Simulation summary

| formula | symmetry | theory | calculated band gap [eV] | expt. |
|---|---|---|---|---|
| NaBO$_2$ | No. 14 | DFT-r2SCAN | 4.83 | - |
| RbGa$_3$ | No. 119 | G0W0 with spin-orbit coupling | 0.54 | - |
| RbMg$_4$Sb$_3$ | No. 123 | r²SCAN+rVV10 | 1.08 | - |
| Si(NH$_2$)F$_3$ | No. 20 | DFT-HSE06 | 8.91 | - |
| brannerite-type CeTi$_2$O$_6$ | - | DFT-HSE06 | 3.80 | band gap = 2.7 eV |
| MgPdCd | No. 129 | DFT-PBEsol | 0.00 | - |
| BiBr$_3$ | No. 14 | DFT-HSE06 | 3.31 | - |
| HgHSO$_4$ | No. 2 | HSE06+D3 | 4.73 | - |
| chalcopyrite ZnSiAs$_2$ | - | GW (G0W0@r²SCAN) | 1.93 | band gap = 1.7 eV (chalcopyrite, 300 K, direct) |
| Na2GeSeCl2 | Pmn21 | DFT-HSE06 | 1.06 | - |
| β-YSF | - | DFT-HSE06 | 3.58 | - |
| Ca$_3$GeBr$_2$ | No. 71 | DFT-HSE06 | 0.61 | - |
| SnF$_3$ | No. 225 | DFT-HSE06 | 4.13 | - |
| TlCa$_2$SbTe$_4$ | No. 65 | DFT-HSE06 | 0.70 | - |
| ordered HfSe$_{0.5}$S$_{2.5}$ | No. 6 | HSE06+D3 | 1.41 | - |
| BaPbS$_2$ | No. 6 | DD-r²SCANH with spin-orbit coupling | 1.48 | - |